Simulation summary

Cs$_2$Mg(CO$_3$)$_2$ in No. 166 was studied in HSE06+D3, where its V/N equals 14.9 Å^3/atom.
CoBe$_3$Al$_2$ in No. 166 was studied in r²SCAN, where its V/N equals 10.2 Å^3/atom.